DFT results

r2SCAN+rVV10 gives clean p(2×2) Ge(100) with tilted (buckled) surface dimers and adsorbed TiI4 (molecularly adsorbed at 0.78 per nm²) (remark: this method missed its lab check; the gap nearly closes, so it's sensitive to the cell and method) an adsorption energy E_ads (negative = exothermic) of -2.05 eV. r2SCAN+rVV10//rev-vdW-DF2 gives Al(CH3)BrCl adsorbed on Al-terminated Al3Ta(110) (remark: the same calculation in rev-vdW-DF2 missed its lab check) an E_ads (negative if bound) of -2.18 eV and a formation energy with Al(s), HBr(g), CH4(g), HCl(g) and H2(g) as reference species of -3.73 eV. rev-vdW-DF2 gives HexSH adsorbed on bare Co(0001) (coverage 0.68 per nm², intact) (remark: the same calculation in r2SCAN+rVV10 missed its lab check; at best metastable, as a reacted form is lower in r2SCAN+rVV10) an adsorption energy E_ads (negative = exothermic) of -1.60 eV. rev-vdW-DF2//r2SCAN+rVV10 gives InMe3 adsorbed on fluorinated rutile TiO2(110), with 5.2 terminal F and 5.2 bridging F per nm² (molecularly adsorbed at 0.87 per nm²) (remark: not checked against measurements; partly dissociated, with a bond stretched by over 18%; the gap nearly closes, so it's sensitive to the cell and method; depends on the slab's thickness; the surface is metastable, as it has a lower form; at best metastable, as a reacted form is lower in r2SCAN+rVV10) an adsorption energy E_ads (negative = exothermic) of -1.09 eV. r2SCAN+rVV10//rev-vdW-DF2 predicts that SiCl3OH* on tetragonal MoSi2(110) (Mo/Si termination) (remark: the same calculation in rev-vdW-DF2 missed its lab check) has an E_ads (negative if bound) of -1.57 eV and a formation energy w.r.t. H2O(g) + SiH4(g) + HCl(g) + H2(g) of -5.06 eV. r2SCAN+rVV10 predicts that SiMe3(OEt) adsorbed on amorphous Si2N2O with 1.7 NH2, 3.4 OH and 3.4 NH per nm² (coverage 0.85 per nm², intact) (remark: not checked against measurements; one small patch, and a learned potential made the glass; the surface is metastable, as it has a lower form) has an adsorption energy E_ads (negative = exothermic) of -0.82 eV. r2SCAN+rVV10//rev-vdW-DF2 predicts that Ru(EtCp)(dmpd) adsorbed on Ru(0001) precovered with 7.5 O per nm² (1.59 nm² cell, dmpd: 2,4-dimethylpentadienyl) (remark: the same calculation in rev-vdW-DF2 missed its lab check on clean surfaces) has an E_ads (negative if bound) of -1.78 eV and an adsorption energy relative to that on the clean surface (positive = destabilized) of 0.15 eV. rev-vdW-DF2//r2SCAN+rVV10 gives GeH4 adsorbed on fluorinated β-Ga2O3(010), with 2.9 terminal F and 8.7 bridging F per nm² (coverage 0.73 per nm², intact) (remark: not checked against measurements; the surface is metastable, as it has a lower form) an adsorption energy E_ads (negative = exothermic) of -0.56 eV. RPBE//rev-vdW-DF2 predicts that MoHCp(CO)3 adsorbed on Mo(110) (remark: the same calculation in rev-vdW-DF2 missed its lab check; some starts fell apart, so it may be short-lived) has an E_ads (negative if bound) of -2.89 eV and a formation energy taking Mo(s), CH4(g), H2O(g) and H2(g) as the reference states of 9.29 eV. RPBE-D3//r2SCAN+rVV10 gives O3 on 2×1-reconstructed Si0.5Ge0.5(100) with both atoms of each dimer capped by one Cl (molecularly adsorbed at 0.82 per nm²) (remark: not checked against measurements; one random arrangement of the alloy; at best metastable, as a reacted form is lower in r2SCAN+rVV10; a bond of the surface opens) an adsorption energy E_ads (negative = exothermic) of -0.73 eV. RPBE//rev-vdW-DF2 gives Al(N(CH3)2)Cl2 adsorbate on Al3Sc(111) with mixed Al/Sc termination (remark: the same calculation in rev-vdW-DF2 missed its lab check) an E_ads (negative if bound) of -0.82 eV and a formation energy with Al(s), CH4(g), NH3(g), HCl(g) and H2(g) as reference species of -0.80 eV. optB88-vdW//rev-vdW-DF2 predicts that NO/Pt(111) (remark: the same calculation in rev-vdW-DF2 missed its lab check) has an E_ads (negative if bound) of -1.98 eV and a formation energy relative to NH3(g), H2O(g) and H2(g) of 2.12 eV. HSE06-D3//r2SCAN+rVV10 gives HfCl4 adsorbed on the clean m-HfO2(001) surface (molecularly adsorbed at 0.95 per nm²) (remark: not checked against measurements; partly dissociated, with a bond stretched by over 18%; the surface is metastable, as it has a lower form; a bond of the surface opens) an adsorption energy E_ads (negative = exothermic) of -4.66 eV. r2SCAN+rVV10 predicts that HfI4 on amorphous SiO2 bearing 2.1 nm⁻² –OSi(CH3)3 and 2.1 nm⁻² OH (molecularly adsorbed at 0.69 per nm²) (remark: not checked against measurements; distant slab atoms move, so it may depend on the cell's size; one small patch, and a learned potential made the glass; the surface is metastable, as it has a lower form) has an adsorption energy E_ads (negative = exothermic) of -1.31 eV. RPBE-D3//r2SCAN+rVV10 gives atomic H adsorbed on hydroxylated MgO(111), with 13.1 bridging OH per nm² (coverage 1.09 per nm²) (remark: not checked against measurements; the program warned about an electronic state; a self-trapped state could be lower; the gap nearly closes, so it's sensitive to the cell and method) an adsorption energy E_ads (negative = exothermic) of -0.54 eV and an adsorption energy with respect to 1/2 H2(g) of 1.75 eV. r2SCAN+rVV10//rev-vdW-DF2 gives SiH3CH3 adsorbed on Si-terminated ZrSi2(021) (axes c < a < b) (remark: the same calculation in rev-vdW-DF2 missed its lab check) an E_ads (negative if bound) of -0.47 eV and a formation energy relative to CH4(g), SiH4(g) and H2(g) of -0.21 eV.